First-principles data

scission of chemisorbed SiClI2 into adsorbed SiI2 and adsorbed Cl on CsCl-type RuSi(110) with Ru/Si termination by harmonic transition-state theory on r2SCAN+rVV10//rev-vdW-DF2 (remark: the same calculation in rev-vdW-DF2 missed its lab check on barriers; the saddle is mainly another motion than the bond's breaking) -> log10 kf(200 °C) in s⁻¹ 1.0, log10 kf(300 °C) in s⁻¹ 3.1, log10 kf(400 °C) in s⁻¹ 4.6, log10 of the backward rate constant in site⁻¹ s⁻¹ at 300 °C and unit coverages 11.3
alpha-quartz SiO2, S substitutional on O, charge +2, atom: Si with 3 O at 1.58 to 1.59 Å and 1 S at 2.35 Å, 1.8 Å from the defect by PBEsol ΔSCF on r2SCAN geometries (remark: such values missed their lab check; metastable, as the same atoms form a lower defect; the frozen core may make Si's shifts 10 to 20% too large) -> Si 2p core-level shift relative to the perfect crystal 2.03 eV
aqueous protolysis reaction [Ir(NH3)(H2O)5]³⁺ ⇄ [Ir(NH3)(OH)(H2O)4]²⁺ + H⁺ by ωB97M-V/C-PCM//B3LYP-D4 with no outer waters and a literature proton hydration energy (remark: the same calculation in ωB97M-V/SMD missed its lab check) -> acid dissociation exponent at 25 °C -9.5
bare Pt(111), ordered monolayer of the thiol C18H38S (R-SH → RS* + ½ H2, R = octadecyl), 3.75 molecules per nm², 1 per cell by rev-vdW-DF2 -> gauche defect count of the molecular tails 0 per cell, average number of bonds between adsorbate and surface, Nb 3 per molecule, mean bonding distance between sulfur in the molecule and platinum in the surface 2.52 angstrom
gaseous MoO2, name: molybdenum dioxide by ωB97M-V//ωB97X-D3(BJ) -> Mo 5s weight in the excess-electron MO of the relaxed anion 49 %, Mo 4d weight in the excess-electron MO of the relaxed anion 24 %, O 2p weight in the excess-electron MO of the relaxed anion 11 %, portion of the geometry-optimised anion's extra-electron orbital falling outside the shells occupied in the free atoms 16 %, r_rms of the extra electron's orbital in the relaxed anion 1.8 angstrom
gaseous ZnEt2(NHMe2), name: (dimethylamine)diethylzinc by B2GP-PLYP-D3(BJ)//ωB97X-D3(BJ) (remark: not checked against measurements; the ion is at best metastable; a dipole-bound anion wouldn't show in this basis) -> electron affinity (adiabatic, anion in loosely held pieces) -0.72 eV
monoclinic HfO2, interstitial C, charge +3, spin 1/2, about C1 symmetry, nucleus: Hf with 7 O at 2.01 to 2.33 Å, 4.52 Å from the atom with the most spin by HSE (remark: this charge is never the stable one) -> site spin magnetisation (Voronoi-cell integration) 0.005 electrons, p-orbital spin population in the atom's PAW sphere 0.001 electrons, atomic d spin population ρd (PAW sphere) 0.005 electrons
NiAl(110) (clean surface), C atom (in C2H5; bonded to 3 H and C) of reacted GaEt3 (split into C4H10Ga (on Al and Ni) and C2H5 (on Al and Ni)), coverage = 1.08/nm2 by r2SCAN ΔSCF on r2SCAN+rVV10 geometries (remark: its lab check passed, but had no case like this; other products may be lower) -> EB(C 1s) (EF = 0, calibrated to one experimental line) 284.61 eV
InGaZnO4 in the amorphous state, O atom (bonded to 1 In, 1 Ga and 1 Zn; to 1 In, 2 Ga and 1 Zn without the defect; 1.81 Å from the defect) at interstitial H (charge +1; as a hydroxyl; nearest metals Zn at 2.2 Å, Zn at 2.4 Å, In at 2.5 Å, Ga at 2.7 Å and Ga at 2.8 Å) by LAK on r2SCAN geometries (remark: such values missed their lab check; a learned potential made the glass) -> ¹⁷O QCC (C_Q) 3.72 MHz
Al/Ir-terminated IrAl(110) with one Ir atom 2.3 Å below the surface replaced by P, optimized geometry has P off its nominal site by r2SCAN+rVV10 on rescaled rev-vdW-DF2 geometries (remark: the same calculation in rev-vdW-DF2 missed its lab check on pure metals) -> P-on-Ir defect formation energy E_f (chemical potentials: gas-phase PH3 − 3/2 H2 for P, elemental solid for Ir) 2.45 eV, energy of segregation from the corresponding site 4.4 Å deep to this site (negative if favorable) -1.10 eV
CuAl2 (I4/mcm), Ti on Cu's site by RPBE + defect scattering theory (remark: not checked against measurements) -> Tr(Δρ0)/(3c) (c → 0) 13.4 μΩ cm per at.%
amorphous In-Zn-O with In:Zn = 1:1, Zn atom (neighbours O at 1.92, 1.95 and 2.06 Å; H at 1.73 Å; nearest metal Zn at 2.83 Å; 1.73 Å from the defect) at an O vacancy holding one H (charge +1; as H on metal; the missing O was bonded to 3 In and 1 Zn; nearest metals Zn at 2.0 Å, In at 2.2 Å, In at 2.2 Å, In at 2.7 Å and Zn at 3.3 Å) by LAK ΔSCF on r2SCAN geometries (remark: not checked against measurements; a learned potential made the glass; without the cell's charged background, about 0.2 eV higher per unit of positive charge) -> Zn 2p core-level binding energy shift relative to the Zn average in the defect-free film 0.30 eV
HNEt2 adsorbed on Si(100)-(2×1), with one OH and one H on each dimer, and every OH on the same side of the row, intact molecule, surface coverage 0.85 nm^-2 by r2SCAN+rVV10 (remark: not checked against measurements) -> energy of adsorption, negative when adsorption is favorable -0.92 eV
hydrolytic scission of the Si–O linkage of Si(NH2)(OH)2-OSiH3, a molecular model of silicon oxynitride, facilitated by H3PO4 in aqueous medium, associative pathway, 3 additional explicit waters, etchant concentration 1 mol/L by ωB97M-V/SMD//B3LYP-D4 (remark: this method missed its lab check; in ωB97M-V/SMD it lies below a neighboring minimum, so is no barrier from that side) -> ΔG(separated reactants → TS2) at 25 °C (H transfer) -1.1 kJ mol⁻¹, relative Gibbs energy of the third transition state (hydrogen transfer, 25 °C, separated reactants = 0) 11.6 kJ mol⁻¹
HCl on a single free h-BN sheet, intact molecule, surface coverage 0.74 nm^-2 by r2SCAN+rVV10 -> length of the shortest Cl-H···N H-bond, measured from the adsorbate H atom to the acceptor 2.10 angstrom, maximum change in Cl–H bond length upon adsorption 0.015 angstrom
Ta monovacancy in a-TaC, arithmetic mean over sites by RPBE on r2SCAN geometries (remark: not checked against measurements; a learned potential made the glass; sites were chosen for an easy hop of the host's atom) -> vacancy hopping barrier through exchange with a neighbouring Ta atom 1.38 eV
O_i in a-In-Ga-Zn-O (In:Ga:Zn = 3:1:2), local structure when q = 0: peroxide unit, one O bound to Ga/In at 1.89/2.25 Å, the other to In/In at 2.29/2.31 Å, EC − EF = 0, energy referred to ½O2 by HISS (remark: a learned potential made the glass; not checked against measurements, and a related check on crystals missed; one site in one model) -> defect formation energy, q = 0 0.54 eV, defect formation energy, q = -2 -1.86 eV
Cu(100), with half a layer of Cl in fourfold hollows (c(2×2)), recoil ejection of Cl from the surface, outermost Cl atom with 4 Cl-Cu bonds to the surface, recoil along the outward surface normal, 1.01 nm² cell, 0 K by r2SCAN molecular dynamics (remark: not checked against measurements; the fragment may still share charge with the slab where its flight was stopped) -> estimated residual outward kinetic energy of Cl after escape, for a recoil energy of 3.755 eV 0.19 eV
the reaction cyclo[C(C(CH3)2)CHCHC(CH2)CHCH]* → cyclo[C(C(CH2)(CH3))CHCHC(CH2)CHCH]* + H* on Ru(0001) by RPBE//rev-vdW-DF2 (remark: not checked against measurements) -> reaction energy with each species adsorbed separately -0.31 eV
SiCl(CH3)3 adsorbed on Co(0001) by rev-vdW-DF2 (remark: this method missed its lab check) -> Ead (negative = bound) -0.55 eV, formation energy referenced to gas-phase CH4, SiH4, HCl and H2 -0.89 eV
Ga,Ta-codoped polar orthorhombic Hf0.5Zr0.5O2 (Pca2₁) with 12.5% Ga and 12.5% Ta on the cation sites, cell and ions relaxed to zero stress, single Hf12Zr12Ga4Ta4O64 SQS cell by HSE (remark: not checked against measurements; the polar phase is strongly distorted) -> calculated VBM–CBM gap (counting any defect levels) 5.47 eV
a-In–Ga–Zn–O with cation ratio In:Ga:Zn = 4:1:1, O atom (bonded to 1 In and 2 Ga; 3.12 Å from the defect) at interstitial H (charge -1; as H on metal; nearest metals In at 1.8 Å, Zn at 2.1 Å, In at 2.6 Å, Zn at 2.8 Å and In at 3.0 Å) by r²SCAN (remark: not checked against measurements; a learned potential made the glass; usually not the lowest form at this charge; without the cell's charged background, about 0.2 eV higher per unit of positive charge; with the core hole its sign may differ) -> initial-state O 1s core-level shift (CLS) from the mean O binding energy in the defect-free film 0.35 eV, initial-state O 1s core-level binding energy shift relative to the same atom in the defect-free structure 0.20 eV
interstitial H in amorphous Ga-Zn oxide (Ga:Zn = 2:1), 168-atom sample no. 7, Fermi level at the conduction band minimum, against ½H2 by DD-PBE0 (remark: a learned potential made the glass; not checked against measurements; includes a lasting rearrangement of the glass) -> formation energy of the charge -1 defect at its most stable site as an OH group with two electrons trapped alongside -0.51 eV
In2O3 in the amorphous state, 108 O atoms, melt-quench model no. 1, without defects by HSE06 on r2SCAN geometries (remark: such values missed their lab check; a learned potential made the glass) -> site-averaged absolute value of C_Q for ¹⁷O (all O sites) 3.25 MHz, mean absolute ¹⁷O quadrupolar coupling constant C_Q over the 36 sites coordinated by 3 metal atoms 4.59 MHz, mean absolute ¹⁷O quadrupolar coupling constant C_Q over the 72 sites coordinated by 4 metal atoms 2.58 MHz
TiB2 (No. 191), Si interstitial migration by RPBE on r2SCAN geometries (remark: not checked against measurements; may not be converged with the cell's size) -> solution energy at the highest saddle point, relative to bulk Si 11.14 eV
substitutional F on the O site in amorphous In-Zn-O (In:Zn = 1:5), charge +1, as a fluoride ion, with F bonded to Zn at 2.02 Å, Zn at 2.12 Å, Zn at 2.38 Å, Zn at 2.43 Å by r²SCAN (remark: a learned potential made the glass) -> highest harmonic frequency from a partial Hessian of the defect atoms only 353 1/cm, Bader partial charge on that fluorine -0.81 e
Si-N bond scission by aqueous HF in Si(NH2)3-NHSiH3 (a model cluster for Si3N4), associative pathway, 3 additional explicit waters, etchant concentration 1 mol/L by r2SCAN-D4/SMD//B3LYP-D4 (remark: this method missed its lab check; probably overstates the barrier, as another protonated group would leave first; ωB97M-V's Si-N barriers are far below those from measured etch rates) -> activation free energy at 25 °C (largest rise from the reactants or any earlier minimum) 52.3 kJ mol⁻¹, lg(k/s⁻¹) per bond from Eyring theory at 25 °C and c(etchant) = 1 mol/L 3.6
SiC (No. 186), substitutional P on the C site at the (3,1) single Shockley stacking fault on the (0001) plane, 4H stacking, Zhdanov indices ordered towards the Si face, total charge +1 e by PBEsol on rescaled r2SCAN geometries (VASP) (remark: not checked against measurements; uncertain by about 0.005 eV from the potential step across the fault) -> energy change on moving the guest from a bulk cubic site on its lower-energy side of the polar fault to the site nearest the fault plane (negative if bound) 0.096 eV, energy change on moving the guest from a bulk cubic site on its lower-energy side of the polar fault to the lowest-energy site near the fault (negative if bound) 0.014 eV
pristine rhodium (111) substrate, Cl atom (bonded to 3 Rh of the surface) of the adsorbed product of the step MoCl5 → MoCl4* + Cl*, coverage = 1.01/nm2 by r2SCAN ΔSCF on r2SCAN+rVV10 geometries (remark: its lab check passed, but had no case like this; the product may have lower forms) -> EB(Cl 2p3/2) (EF = 0, calibrated to one experimental line) 198.50 eV
polar orthorhombic (Pca21) ZrO2 with Y on 6.25% of the cation sites, Sc on 6.25% of the cation sites and compensating vacancies on 3.12% of the O sites, stress-free, one quasi-random Zr28Y2Sc2O62 cell, uniform polarization reversal with oxygen crossing the cation planes, through Pbcm by r2SCAN+rVV10 (remark: a more distorted form of the stress-free polar phase is lower) -> average anion displacement during polarization switching, measured against the cations 0.777 angstrom, effective charge of an anion over its travel -2.00 e
gaseous CaH2, name: calcium dihydride by binary-encounter-Bethe (BEB) theory on Hartree-Fock orbitals with an ωB97M-V threshold (remark: not checked against measurements) -> electron-impact ionisation rate coefficient for Maxwellian electrons at kT = 2 eV 8.8e-16 m³/s, electron-impact ionisation rate coefficient for Maxwellian electrons at kT = 3 eV 4.8e-15 m³/s, electron-impact ionisation rate coefficient for Maxwellian electrons at kT = 5 eV 2.1e-14 m³/s, electron-impact ionisation rate coefficient for Maxwellian electrons at kT = 10 eV 7e-14 m³/s
wurtzite AlN co-doped with Be (12.5% of cation sites) and Zr (12.5% of cation sites), cell and ions relaxed to zero stress, single Al36Be6Zr6N48 SQS cell by r2SCAN+rVV10 (remark: linear only in small fields) -> static dielectric constant perpendicular to c at fixed strain 9.77, static dielectric constant along c at fixed strain 19.55